Simulation summary

reaction Mo(N(CH3)2)4(g) + 24/13 SiH4(g) → Mo(s) + 24/13 SiH3N(CH3)2(g) + 24/13 HN(CH3)2(g) + 4/13 C2H6(g) + 2/13 N2(g) by rev-vdW-DF2 (remark: this method missed its lab check, putting depositions too far uphill) → electronic reaction energy -2.24 eV, reaction free energy with each gas at 1 bar (200 °C) -3.17 eV, reaction free energy with each gas at 1 bar (300 °C) -3.40 eV, reaction free energy with each gas at 1 bar (400 °C) -3.62 eV
reaction CoCp(CO)2(g) + 5 NH3(g) → Co(s) + 5 HCN(g) + 2 CO(g) + 15/2 H2(g) by optB88-vdW//rev-vdW-DF2 (remark: this method missed its lab check, putting depositions too far uphill) → electronic reaction energy 11.18 eV, reaction free energy with each gas at 1 bar (200 °C) 3.82 eV, reaction free energy with each gas at 1 bar (300 °C) 2.67 eV, reaction free energy with each gas at 1 bar (400 °C) 1.50 eV
Ni(CH2CHCH2)2 (g) + 12 H2O (g) = Ni (s) + 6 CO2 (g) + 17 H2 (g) by rev-vdW-DF2 (remark: this method missed its lab check, putting depositions too far uphill) → electronic reaction energy 4.59 eV, reaction free energy with each gas at 1 bar (200 °C) -3.27 eV, reaction free energy with each gas at 1 bar (300 °C) -4.29 eV, reaction free energy with each gas at 1 bar (400 °C) -5.37 eV
reaction 5 MoH2Cp2(g) + 3 SiH3CH3(g) → Mo5Si3(s) + 53/5 CpH(g) + 36/5 H2(g) by rev-vdW-DF2 (remark: this method missed its lab check, putting depositions too far uphill) → electronic reaction energy 0.26 eV, reaction free energy with each gas at 1 bar (200 °C) -6.57 eV, reaction free energy with each gas at 1 bar (300 °C) -7.94 eV, reaction free energy with each gas at 1 bar (400 °C) -9.29 eV
reaction Co(iPr-amd)2(g) + 2 SiH2Cl2(g) → CoSi2(s) + 2 CH3CH(CH3)NCCH2(g) + 2 CH3CN(g) + C2H4(g) + 3 H2(g) + 4 HCl(g), iPr-amd: N,N'-diisopropylacetamidinate by rev-vdW-DF2 (remark: this method missed its lab check, putting depositions too far uphill) → electronic reaction energy 7.61 eV, reaction free energy with each gas at 1 bar (200 °C) 0.09 eV, reaction free energy with each gas at 1 bar (300 °C) -1.24 eV, reaction free energy with each gas at 1 bar (400 °C) -2.58 eV
reaction MoH2Cp2(g) + 2 SiH3N(CH3)2(g) → MoSi2(s) + 2 CpH(g) + 2 CH3NCH2(g) + 4 H2(g) by r2SCAN+rVV10//rev-vdW-DF2 (remark: this method missed its lab check, putting depositions too far uphill) → electronic reaction energy 1.78 eV, reaction free energy with each gas at 1 bar (200 °C) -1.70 eV, reaction free energy with each gas at 1 bar (300 °C) -2.35 eV, reaction free energy with each gas at 1 bar (400 °C) -2.99 eV
reaction Rh(acac)(CO)2(g) + 2 O3(g) → Rh(s) + 3 CO2(g) + 4 CO(g) + 7/2 H2(g), acac: acetylacetonate by RPBE//rev-vdW-DF2 (remark: this method missed its lab check, putting depositions too far uphill) → electronic reaction energy -10.60 eV, reaction free energy with each gas at 1 bar (200 °C) -16.24 eV, reaction free energy with each gas at 1 bar (300 °C) -17.24 eV, reaction free energy with each gas at 1 bar (400 °C) -18.24 eV
reaction 2 ZrCp2Cl2(g) + 6 H2(g) + 2 SiH4(g) → ZrSi2(s) + ZrCl4(g) + 10 C2H4(g) by RPBE//rev-vdW-DF2 (remark: this method missed its lab check, putting depositions too far uphill) → electronic reaction energy 0.31 eV, reaction free energy with each gas at 1 bar (200 °C) -0.68 eV, reaction free energy with each gas at 1 bar (300 °C) -1.11 eV, reaction free energy with each gas at 1 bar (400 °C) -1.52 eV